Simulation summary

Task: estimate the r2SCAN result for near-interface trivalent silicon (two Si back bonds, one O back bond), HfSiO$_{4}$ on Si(001) (0.7 Å into the Si from interface 1, the upper (001) face of Si against HfSiO4, total charge 0, reaction: Si-H → H in one of that atom's back bonds) (remark: one path at one site in one model; the same calculation in HSE06 missed its lab check).
Answer: forward barrier 1.95 eV